Relaxed structures from a DFT study of La in place of Hf at the 180° domain wall on (010) in polar orthorhombic (Pca21) HfO2

They can include metastable forms and reference structures, such as a clean host or a free molecule. Learned potentials proposed many of the starting structures, and made any amorphous part.

The defect with the wall at one place (Hf71LaO144, charge -1), relaxed in r2SCAN+rVV10:
216
Lattice="5.1112 5.1266 0 -5.1112 5.1266 0 -0.0006 -0.0001 44.4468" pbc="T T T"
O -1.348 1.511 0.007
O 1.228 3.727 0.018
O -1.328 3.967 0.016
O 3.783 3.967 0.016
O -3.903 6.183 0.005
O 1.208 6.183 0.005
O -1.348 6.638 0.007
O 1.228 8.854 0.018
Hf 0.01 2.481 1.184
Hf -2.547 5.211 1.183
Hf 2.564 5.211 1.183
Hf 0.01 7.608 1.184
O 1.781 1.862 2.173
O -0.774 5.828 2.173
O 4.338 5.828 2.173
O 1.781 6.989 2.173
O -0.882 3.298 2.784
O -3.437 4.392 2.784
O 1.674 4.392 2.784
O -0.882 8.425 2.784
Hf -2.64 2.718 3.814
Hf 2.471 2.718 3.814
Hf -0.084 4.972 3.814
Hf -0.084 10.098 3.814
O -1.347 1.359 4.744
O -3.902 6.33 4.744
O 1.209 6.33 4.744
O -1.347 6.486 4.744
O 1.21 3.778 5.162
O -1.345 3.911 5.162
O 3.766 3.911 5.162
O 1.21 8.905 5.162
Hf -0.068 2.397 6.093
Hf -2.624 5.292 6.093
Hf 2.488 5.292 6.093
Hf -0.068 7.524 6.093
O 1.803 1.903 7.039
O -0.753 5.785 7.039
O 4.359 5.784 7.039
O 1.803 7.03 7.039
O -0.765 3.224 7.779
O -3.32 4.463 7.779
O 1.791 4.463 7.779
O -0.765 8.351 7.779
Hf -2.636 2.732 8.74
Hf 2.475 2.732 8.74
Hf -0.081 4.955 8.739
Hf -0.081 10.082 8.739
O 1.201 1.223 9.638
O 1.201 6.349 9.638
O -1.355 6.463 9.638
O 3.756 6.463 9.638
O 1.196 3.788 10.085
O -1.36 3.898 10.085
O 3.751 3.898 10.086
O 1.196 8.915 10.086
Hf -0.08 2.39 11.005
Hf -2.635 5.296 11.005
Hf 2.476 5.296 11.005
Hf -0.079 7.516 11.005
O 1.8 1.908 11.938
O -0.755 5.778 11.938
O 4.357 5.777 11.938
O 1.801 7.035 11.938
O -0.766 3.22 12.688
O -3.322 4.466 12.689
O 1.79 4.465 12.688
O -0.764 8.346 12.689
Hf -2.646 2.733 13.653
Hf 2.466 2.73 13.653
Hf -0.09 4.954 13.654
Hf -0.089 10.08 13.653
O 1.195 1.221 14.543
O 1.194 6.35 14.542
O -1.363 6.462 14.543
O 3.749 6.463 14.539
O 1.184 3.786 14.988
O -1.373 3.897 14.988
O 3.738 3.898 14.987
O 1.184 8.914 14.994
Hf -0.091 2.387 15.918
Hf -2.646 5.292 15.925
Hf 2.466 5.295 15.916
Hf -0.093 7.517 15.919
O -0.77 5.779 16.843
O 4.34 5.776 16.842
O 1.777 1.901 16.853
O 1.775 7.026 16.855
O -0.792 3.227 17.581
O -3.325 4.463 17.603
O 1.762 4.46 17.581
O -0.791 8.353 17.584
Hf -2.653 2.714 18.57
Hf 2.459 2.732 18.565
Hf -0.095 4.947 18.555
Hf -0.1 10.084 18.571
O -1.37 6.458 19.449
O 1.18 1.223 19.496
O 1.19 6.336 19.493
O 3.754 6.458 19.458
O 1.16 3.752 19.87
O -1.372 3.892 19.889
O 3.706 3.946 19.876
O 1.15 8.865 19.883
Hf -2.641 5.264 20.826
Hf -0.107 2.42 20.858
Hf 2.396 5.286 20.856
Hf -0.141 7.494 20.867
O -0.982 5.828 21.857
O 3.815 6.198 21.948
O 1.532 1.641 21.986
O 1.356 6.768 22.085
O -3.105 4.138 22.336
O 1.782 4.299 22.427
O -0.951 8.4 22.36
O -0.597 3.29 22.552
Hf -2.398 2.557 23.44
La -4.966 5.149 23.419
Hf 2.589 2.648 23.542
Hf 0.112 5.111 23.451
O -1.194 6.519 24.624
O 1.274 3.717 24.675
O 3.786 3.963 24.717
O -1.223 4.067 24.679
O 1.311 6.268 24.745
O 1.424 8.698 24.719
O -1.297 1.438 24.881
O -3.69 6.449 24.923
Hf -0.013 7.771 25.835
Hf -0.012 2.706 25.898
Hf -2.554 5.01 25.879
Hf 2.537 5.041 25.885
O -4.387 4.466 26.843
O -1.783 3.292 26.935
O 0.765 4.449 26.91
O -1.784 8.386 26.923
O -1.746 5.86 27.519
O 0.802 6.998 27.521
O 0.752 1.889 27.592
O 3.324 5.832 27.572
Hf 0.021 0.159 28.497
Hf 0.027 5.304 28.517
Hf -2.537 7.548 28.515
Hf 2.588 7.539 28.52
O 1.304 3.791 29.486
O -1.25 3.934 29.487
O 3.857 3.929 29.491
O 1.299 8.912 29.465
O -1.277 1.357 29.912
O -3.835 6.342 29.912
O 1.274 6.356 29.903
O -1.281 6.489 29.897
Hf 0.014 2.735 30.789
Hf -2.545 4.971 30.792
Hf 2.567 4.973 30.794
Hf 0.01 7.869 30.791
O -1.861 3.235 31.779
O -4.41 4.465 31.781
O 0.699 4.467 31.782
O -1.858 8.366 31.782
O 0.677 1.916 32.522
O -1.875 5.791 32.518
O 3.233 5.787 32.526
O 0.677 7.042 32.52
Hf -0.005 0.177 33.439
Hf -0.005 5.305 33.438
Hf -2.561 7.527 33.439
Hf 2.55 7.528 33.438
O 1.279 3.796 34.382
O -1.277 3.908 34.38
O 3.835 3.908 34.382
O 1.279 8.923 34.381
O -1.292 1.348 34.827
O -3.848 6.355 34.826
O 1.263 6.356 34.826
O -1.293 6.475 34.826
Hf -0.005 2.739 35.706
Hf -2.561 4.964 35.706
Hf 2.551 4.965 35.706
Hf -0.005 7.865 35.707
O -1.872 3.238 36.69
O -4.427 4.464 36.69
O 0.684 4.465 36.69
O -1.872 8.364 36.69
O 0.656 1.912 37.426
O -1.9 5.79 37.426
O 3.211 5.79 37.426
O 0.656 7.038 37.426
Hf -0.032 0.171 38.352
Hf -0.032 5.298 38.352
Hf -2.588 7.53 38.352
Hf 2.524 7.53 38.352
O 1.25 3.783 39.308
O -1.305 3.917 39.308
O 3.806 3.917 39.308
O 1.25 8.909 39.308
O -1.315 1.371 39.72
O -3.871 6.329 39.72
O 1.24 6.329 39.72
O -1.315 6.498 39.72
Hf -0.014 2.722 40.634
Hf -2.57 4.977 40.633
Hf 2.541 4.977 40.633
Hf -0.014 7.849 40.634
O -1.739 3.329 41.705
O -4.295 4.37 41.705
O 0.817 4.37 41.705
O -1.739 8.455 41.705
O 0.663 1.851 42.282
O -1.892 5.847 42.281
O 3.22 5.847 42.281
O 0.663 6.978 42.282
Hf 2.42 2.49 43.257
Hf -0.137 5.206 43.257
Hf 4.975 5.206 43.257
Hf 2.42 7.616 43.257

The defect with the wall at one place (Hf71LaO144, charge -1), relaxed in r2SCAN+rVV10:
216
Lattice="5.1112 5.1266 0 -5.1112 5.1266 0 -0.0006 -0.0001 44.4468" pbc="T T T"
O -1.348 1.512 0.005
O 1.23 3.729 0.016
O -1.325 3.966 0.017
O 3.786 3.966 0.017
O -3.904 6.184 0.005
O 1.207 6.184 0.005
O -1.348 6.638 0.005
O 1.23 8.856 0.016
Hf 0.012 2.482 1.18
Hf -2.543 5.214 1.18
Hf 2.568 5.214 1.18
Hf 0.012 7.609 1.18
O 1.788 1.867 2.17
O -0.768 5.83 2.17
O 4.343 5.83 2.17
O 1.788 6.994 2.17
O -0.87 3.301 2.784
O -3.425 4.397 2.784
O 1.686 4.397 2.784
O -0.87 8.427 2.784
Hf -2.629 2.722 3.81
Hf 2.482 2.722 3.81
Hf -0.073 4.976 3.81
Hf -0.073 10.102 3.81
O -1.334 1.364 4.74
O -3.89 6.334 4.74
O 1.221 6.334 4.74
O -1.334 6.49 4.74
O 1.224 3.784 5.159
O -1.332 3.914 5.159
O 3.779 3.914 5.159
O 1.224 8.91 5.159
Hf -0.053 2.401 6.087
Hf -2.609 5.297 6.086
Hf 2.503 5.297 6.086
Hf -0.053 7.528 6.087
O 1.822 1.91 7.032
O -0.734 5.789 7.032
O 4.377 5.789 7.032
O 1.821 7.036 7.032
O -0.742 3.229 7.774
O -3.298 4.469 7.774
O 1.813 4.469 7.774
O -0.742 8.356 7.774
Hf -2.614 2.738 8.731
Hf 2.498 2.738 8.731
Hf -0.058 4.961 8.731
Hf -0.058 10.088 8.732
O 1.225 1.23 9.629
O -1.331 1.343 9.629
O 1.225 6.356 9.63
O -1.331 6.469 9.63
O 1.221 3.796 10.079
O -1.335 3.904 10.079
O 3.776 3.903 10.079
O 1.221 8.922 10.079
Hf -0.053 2.396 10.994
Hf -2.609 5.304 10.994
Hf 2.503 5.304 10.994
Hf -0.053 7.522 10.995
O 1.832 1.917 11.926
O -0.725 5.784 11.928
O 4.389 5.782 11.926
O 1.832 7.044 11.927
O -0.732 3.227 12.679
O -3.289 4.474 12.68
O 1.825 4.474 12.68
O -0.729 8.352 12.682
Hf -2.613 2.742 13.641
Hf 2.5 2.739 13.641
Hf -0.056 4.961 13.642
Hf -0.056 10.088 13.642
O -1.329 1.343 14.522
O -3.881 6.358 14.526
O 1.227 6.359 14.527
O -1.329 6.468 14.531
O 1.22 3.798 14.979
O -1.338 3.905 14.977
O 3.774 3.9 14.978
O 1.219 8.928 14.984
Hf -0.054 2.393 15.901
Hf -2.61 5.305 15.907
Hf 2.507 5.306 15.901
Hf -0.052 7.524 15.902
O 1.827 1.919 16.831
O -0.726 5.788 16.831
O 4.405 5.77 16.808
O 1.837 7.049 16.819
O -0.746 3.239 17.564
O -3.285 4.487 17.599
O 1.813 4.474 17.574
O -0.727 8.355 17.584
Hf -2.627 2.741 18.547
Hf 2.502 2.742 18.548
Hf -0.059 4.951 18.541
Hf -0.063 10.098 18.56
O 1.211 6.372 19.419
O -1.343 6.457 19.434
O 3.767 6.465 19.354
O 1.224 1.242 19.476
O 1.215 3.778 19.867
O -1.33 3.872 19.884
O 3.758 3.916 19.867
O 1.216 8.932 19.923
Hf -0.064 2.394 20.804
Hf -2.562 5.287 20.82
Hf 2.441 5.313 20.804
Hf -0.068 7.514 20.819
O -0.701 5.73 21.712
O 4.129 5.929 21.681
O 1.676 1.721 21.93
O 1.686 6.974 21.858
O -0.839 8.292 22.422
O -2.939 4.332 22.489
O 1.862 4.387 22.466
O -0.571 3.147 22.577
Hf 0.065 4.994 23.446
La -4.965 5.114 23.412
Hf -2.436 2.635 23.492
Hf 2.594 2.702 23.522
O 1.404 6.25 24.519
O -1.102 6.511 24.467
O 1.256 3.736 24.748
O -1.217 1.482 24.774
O -1.219 4.032 24.761
O -3.584 6.413 24.805
O 1.402 8.721 24.844
O 3.773 3.917 24.866
Hf -0.015 7.614 25.825
Hf 0.09 2.567 25.943
Hf -2.479 5.105 25.912
Hf 2.566 5.226 25.867
O -1.245 6.186 27.122
O 1.291 6.656 27.129
O -1.115 3.584 27.214
O 1.455 4.115 27.187
O 1.239 1.548 27.317
O -3.599 4.165 27.283
O 3.806 6.141 27.258
O -0.999 8.662 27.287
Hf -2.498 2.554 28.377
Hf -5.025 5.131 28.401
Hf 0.07 5.124 28.374
Hf -2.45 7.724 28.38
O 1.296 3.63 29.558
O -1.256 4.069 29.57
O 3.843 4.087 29.607
O 1.291 8.732 29.604
O 1.152 6.241 29.724
O -1.396 6.566 29.725
O -1.426 1.471 29.799
O -3.98 6.23 29.848
Hf -0.058 2.674 30.798
Hf -2.624 4.998 30.803
Hf 2.479 5.031 30.805
Hf -0.083 7.802 30.805
O -1.848 3.274 31.822
O 3.238 3.266 31.808
O 0.693 4.424 31.801
O 0.701 9.529 31.835
O 0.748 6.972 32.446
O 0.714 1.869 32.488
O -1.815 5.842 32.451
O 3.285 5.823 32.477
Hf -0.019 0.158 33.437
Hf -0.02 5.281 33.427
Hf -2.58 7.533 33.433
Hf 2.539 7.533 33.431
O 1.257 3.777 34.391
O -1.297 3.918 34.394
O 3.812 3.914 34.392
O 1.259 8.896 34.398
O -1.319 1.352 34.822
O -3.87 6.339 34.822
O 1.235 6.338 34.809
O -1.317 6.475 34.808
Hf -0.026 2.728 35.71
Hf -2.582 4.961 35.712
Hf 2.527 4.964 35.709
Hf -0.029 7.852 35.71
O -1.882 3.236 36.699
O 3.224 3.235 36.694
O -4.441 4.454 36.697
O 0.671 4.456 36.696
O 0.648 1.904 37.426
O -1.904 5.789 37.423
O 3.203 5.786 37.426
O 0.651 7.029 37.423
Hf -0.042 0.166 38.353
Hf -0.041 5.292 38.353
Hf -2.598 7.526 38.353
Hf 2.514 7.525 38.354
O 1.242 3.779 39.31
O -1.313 3.914 39.311
O 3.797 3.913 39.31
O 1.242 8.905 39.31
O -1.324 1.368 39.722
O -3.88 6.324 39.721
O 1.231 6.324 39.722
O -1.324 6.495 39.721
Hf -0.021 2.718 40.633
Hf -2.577 4.975 40.634
Hf 2.534 4.974 40.634
Hf -0.022 7.845 40.633
O -1.745 3.326 41.705
O -4.301 4.367 41.705
O 0.81 4.367 41.705
O -1.746 8.452 41.705
O 0.66 1.85 42.282
O -1.895 5.843 42.283
O 3.215 5.843 42.283
O 0.66 6.977 42.283
Hf 2.418 2.488 43.256
Hf -0.137 5.206 43.256
Hf 4.974 5.206 43.256
Hf 2.418 7.614 43.256
